Simulation summary

InTlRb2Se4 (#121), temperature: 600, bands: hse06, doping: 19 | r²SCAN's bands fitted to HSE06's (with spin-orbit coupling) | band gap of the bands used, in HSE06 with spin-orbit coupling, negative for an overlap: 2.07 eV
ZnSiO3 (#161) | TASK | calculated excess of the least direct gap over the band gap in TASK: 0.00 eV
GaHg2CuS4 (#121), temperature: 300, mass of: Ga, mass: 114.8 | Boltzmann equation in r²SCAN, with Ga's mass set to 114.8 | mean lattice thermal conductivity at 300 K by the Boltzmann equation in r2SCAN, with one element's mass changed: 1.24 W/(m K) | lattice thermal conductivity in its best direction at 300 K by the Boltzmann equation in r2SCAN, with one element's mass changed: 1.49 W/(m K) | lattice thermal conductivity in its worst direction at 300 K by the Boltzmann equation in r2SCAN, with one element's mass changed: 0.73 W/(m K) | ratio of the best direction's lattice thermal conductivity to the worst's at 300 K by the Boltzmann equation in r2SCAN, with one element's mass changed: 2.05 | mean lattice thermal conductivity with one isotope of each element at 300 K by the Boltzmann equation in r2SCAN, with one element's mass changed: 1.24 W/(m K) | mean width of the phonons, as a share of their frequency, at 300 K by the Boltzmann equation in r2SCAN, with one element's mass changed: 4.80 %
Mg2LiGeP3 (#9) | r2SCAN | volume: 21 Å³/atom
WMoTe2S2 (Pmc21) | r²SCAN+rVV10 | formation energy: -0.5 eV/atom
TaHoC2 (#166) | r2SCAN | shear modulus: 171 GPa | Young's modulus: 409 GPa
Nb6V3O11 (P-3m1) | r²SCAN+DMFT at 600 K with no U on the anions, paramagnetic, from the conductivity under 0.5 eV | plasma energy of the conductivity under 0.5 eV by DMFT: 1.33 eV
Ni2SrGe (#166), (10-17) surface plane, no spin | r2SCAN | work function: 2.7 eV
NiHoO3 perovskite (#14) | r²SCAN+U (remark: 4f moments left out) | largest atomic moment: 1.48 μB | magnetisation: 0.22 T | lead of parallel spins over the best other order: 27.3 meV per magnetic atom
Sn2ZrO6 (#12) | r2SCAN | bulk modulus: 142 GPa
PaInO3 (#160), no spin | HSE06 | formation energy: -2.7 eV/atom
Sn2AgSbTe2Se2 (#65), (021) surface plane | r²SCAN+rVV10 | surface energy: 0.4 J/m2
Ag2CdSiS4 (I-42m) | r2SCAN | formation energy: -0.6 eV/atom
Tl4Si2Te5Se (P-1) | AMSET without the carriers' screening of phonons (r²SCAN's bands fitted to HSE06's, with spin-orbit coupling) | share of polar phonons in the pure crystal's scattering of electrons at 600 K: 95 % | ratio of the best axis's peak power factor with electrons at 600 K by AMSET to the worst axis's at that doping: 2.9 | peak power factor with electrons at 600 K by AMSET along the best axis: 12.3 μW/(cm K²) | conductivity with 10¹⁹ electrons per cm³ at 600 K by AMSET: 18 S/cm | mobility with 10¹⁹ electrons per cm³ at 600 K by AMSET: 11 cm²/(V s)
Pd8YCa7 (#25) | r2SCAN | resistivity at 300 K of a square wire 8 nm wide in r2SCAN, with any correction for spin-orbit coupling: 21.6 μΩ cm | Drude lifetime of the electrons at 300 K: 41.5 fs | phonon-limited resistivity at 77 K by Ziman's formula in r2SCAN, with any correction for spin-orbit coupling: 2.75 μΩ cm | plasma energy in r2SCAN: 2.94 eV | rise of the phonon-limited resistivity with temperature at 300 K in r2SCAN, with any correction for spin-orbit coupling: 0.347 % per K | ratio of the highest to the lowest resistivity by direction in r2SCAN, with any correction for spin-orbit coupling: 2.91
Al4Si3O12 (#122), temperature: 300 | HSE06 | lattice thermal conductivity along c at 300 K by the Boltzmann equation in HSE06: 15.53 W/(m K)